DFT results

r2SCAN run on Li3Ir (Pnma), (010) surface finished: surface energy σ = 0.58 J/m²
full matrix elements in PBEsol, on HSE06's bands run on cadmium beryllium telluride Cd3BeTe4 (P-43m, No. 215) finished: μ_p (full-matrix-element calculation) = 71 cm²/(V s)
r2SCAN, from the Fermi surface run on yttrium hafnium nitride Y3HfN4 (Cmmm, No. 65) finished: mean plasma frequency = 4.90 eV
Meep, on r2SCAN with the gap of HSE06 run on magnesium mercury zinc sulfide Mg2HgZnS4 (Pmn2_1, No. 31) finished: metalens zone efficiency at 365 nm = 39.6 %